formula & space group & system & theory & remark & result \\
\hline
substitutional F at the O site in a-InGaZnO with In:Ga:Zn = 10:1:1 & - & O site with Ga–O = 1.86 Å and In–O = 2.18, 2.24, 2.28 Å before defect formation & HSE06 & a learned potential made the glass; not checked against measurements; one site in one model; includes a lasting rearrangement of the glass & Fermi level, counted upwards from the conduction band minimum, at which the ion takes two electrons and parts into a neutral O vacancy and a distant ion (charge +1) 0.71 eV \\
ZnGaInO4 & P2/m & N replacing O complexed with the In vacancy, Ga and Zn ordered in rows, charge -1, spin 1/2, on the In site with 6 O at a mean 2.19 Å and the O site with 1 Ga and 3 In at a mean 2.15 Å, about C1 symmetry, nucleus: In with 5 O at 2.10 to 2.27 Å and 1 N at 2.23 Å, 2.23 Å from the atom with the most spin & r2SCAN on HSE06 geometries & this charge is never the stable one; the isotropic part lacks core polarization & Fermi contact hyperfine parameter a of ¹¹⁵In -144 MHz; ¹¹⁵In dipolar hyperfine coupling T (A∥ = A_iso + 2T) 3.49 MHz \\